{"compound": "H interstitial defect near the Si3N4–GaN(1-100) interface", "system": "5.8 Å into the GaN from interface 2, bonded to 1 Ga + 1 N at charge +1, bonded to 3 Ga at charge -1", "method": "HSE06", "remark": "one site in one model; shallow levels aren't counted", "stable charge with the Fermi level at the VBM of GaN [e]": 1, "stable charge with the Fermi level at the CBM of GaN [e]": -1}
{"compound": "vacant O site near the boundary between Al2SiO5 and GaN(0001)", "system": "1.1 Å from interface 2 into the amorphous Al2SiO5, N-polar (000-1) GaN/Al2SiO5 interface, site with 2 Al + 1 Si neighbours", "method": "HISS", "remark": "one site in one model; shallow levels aren't counted; a lower structure may be missing", "stable charge with the Fermi level at the VBM of GaN [e]": 2, "stable charge with the Fermi level at the CBM of GaN [e]": 0.00}
{"compound": "N vacancy with added H near the HfO2/GaN(0001) interface", "system": "1.5 Å into the GaN from its (0001) gallium-face interface with HfO2 (interface 1)", "method": "TASK", "remark": "one site in one model; shallow levels aren't counted; the passivant doesn't stay bonded at the defect; includes a wider rearrangement of the stack; its depth differs with its charge", "stable charge with the Fermi level at the VBM of GaN [e]": 4, "stable charge with the Fermi level at the CBM of GaN [e]": -2}